First-principles data

According to DFT (PBEsol), ordered Cd<sub>0.5</sub>Zn<sub>0.5</sub>Te (space group P3m1) (+3% biaxial strain parallel to (0001)) has a volume of 32 Å³ per atom. At the DFT-LDA level, Ge2 Hf1 Si2 Ta3 (space group Pm) (at 3 GPa) shows a volume of 16 Å³ per atom. According to DFT (PBEsol), SnSi2O6 (space group C2) (+1.5% uniaxial strain along [100]) has a volume of 14 Å³ per atom. At the DFT (PBEsol) level, Co1 Ge1 Ni1 Si1 (space group Pmn2<sub>1</sub>) (remark: doubtful: it includes the strain energy of another functional's geometry) shows a formation energy of -0.5 eV per atom. According to GFN1-xTB (tight binding), WMo2ReS8 (space group P-6m2) (-1.2% biaxial strain in the (0001) plane) (remark: doubtful: it relaxed to a cell whose proportions differ from the given one's by over 8%) has a volume of 17 Å³ per atom. At the MACE-MPA-0 (machine-learned potential) level, Ga3P2N (space group Cmc21) (+1.6% uniaxial strain along [001]) shows an energy relative to the unstrained cell of 1.972 meV/atom and a uniaxial stress, positive in tension of 2.266 GPa. According to rSCAN, Li2 Nb1 O6 Ta1 (space group C2) (uniaxially strained by +1% along [001]) has a calculated band gap of 4.2 eV. According to HSE06+D3(BJ), Hg2 S3 Se1 Zn2 (space group P3m1) (at the lattice parameters of Cd<sub>2</sub>Zn<sub>2</sub>S<sub>3</sub>Se) has a calculated band gap of 0.8 eV. At the revPBE+D3(BJ) level, InGa3Se3S (space group P3m1) (-1.2% biaxial strain in the (0001) plane) shows a calculated smallest direct gap of 1.128 eV. At the rVV10 level, B3 N4 Sc1 (space group P-6m2) shows a density of states within about 0.2 eV of the Fermi level of 0.194 states/eV per atom. According to HSE06@PBE, Ba2 Bi2 O5 (space group P2<sub>1</sub>/c) has a calculated smallest direct gap of 3.011 eV. At the DFT (PBE) level, ordered Ge<sub>1.5</sub>Si<sub>1.5</sub>N<sub>4</sub> (space group P-6) (+3% strain along [1-100], no Poisson relaxation) shows a calculated smallest direct gap of 2.719 eV.